Compound & Symmetry & Case & Theory & Remark & Electron affinity χ [eV] \\
\hline
Mo$_2$S$_2$SeTe & C2/m, #12 & 2D sheet, 3 layers thick & TASK & doubtful & 3.38 \\
CsCNSe & Pnma, #62 & (010) facet, film thickness 12.7 Å & DFT-PBEsol & - & 1.46 \\
ThOI$_2$ & R3m, #160 & 2D sheet, 4 layers thick & r²SCAN+D3(BJ) & - & 4.14 \\
yttrium oxide (YO$_2$) & C2/m, #12 & (010) facet, film thickness 3.7 Å & DFT (LDA) & - & 2.19 \\
calcium magnesium antimonide (CaMgSb$_2$) & Pmmn, #59 & (100) facet, film thickness 8.7 Å & r²SCAN+D3(BJ) & - & 3.64 \\
KNaZnSe2 & - & (001) film, about 8 Å thick (on the ordered crystal's own axes), with S for the outermost Se & HISS & - & 2.06 \\
barium aluminum telluride (BaAl$_2$Te$_4$) & P4/nbm, #125 & (100) facet, film thickness 4.2 Å & DFT-HSE06 & - & 2.91 \\
Hf$_2$ZrS$_4$Se$_2$ & C2, #5 & 2D sheet, 2 layers thick & rVV10 & - & 5.28 \\